Simulation summary

Compound & Symmetry & Case & Theory & Remark & Result \\
\hline
Sc₅NO₅ & No. 12 & neutral O vacancy (V_O) (site 3 of 3), vs. pure elements, 33 atoms/cell & SevenNet-l3i5 (machine-learned potential) & - & energy of formation 6.5 eV \\
ZrSe & No. 63 & - & DFT-PBEsol & - & density 7.333 g cm⁻³; average nearest-neighbor distance 2.724 Å; unit-cell edge length a 3.474 Å; unit cell dimension b 6.018 Å; c-axis lattice parameter 7.372 Å; mean nearest-neighbour (NN) distance of selenium for a coordination number of 6 2.724 Å \\
(101) Ca₂Rh surface & No. 140 & slab thickness = 4.6 Å & DFT-r2SCAN & - & electron work function 2.9 eV \\
BaSrPbS₄ & No. 11 & - & DFT-PBEsol & - & strong optical absorption onset E_onset at 10 μm⁻¹ 2.303 eV; R at 589 nm 23.22 %; index of refraction n for 589 nm light 2.797; optical extinction coefficient at a wavelength of 589 nm 0.390; index of refraction n for 193 nm light 1.948; optical extinction coefficient at a wavelength of 193 nm 1.829 \\
fluorite NpO₂ & - & - & DFT-PBEsol & - & highest spin magnetic moment among all atomic sites 2.648 Bohr magnetons \\
Ruddlesden–Popper Sr3V2O7 & I4/mmm & As substituting for O (site 2 of 3), 1 in 28 & DFT-PBEsol & - & density of states within about 0.4 eV of the Fermi energy 0.322 states/eV per atom; electron spin polarization in an energy window around E_F 10.86 %; M_tot per cell 1.635 Bohr magnetons; highest spin magnetic moment among all atomic sites 0.530 Bohr magnetons \\
GaAlS₃ & No. 155 & neutral S vacancy (V_S) (site 1 of 2), vs. pure elements, 70 atoms/cell & DFT-HSE06 & doubtful: it includes the strain energy of another functional's geometry & energy of formation 2.5 eV \\
(101) Ca₄InSb surface & No. 123 & slab thickness = 12.9 Å & DFT-HSE06 & - & calculated E_g^dir 0.279 eV \\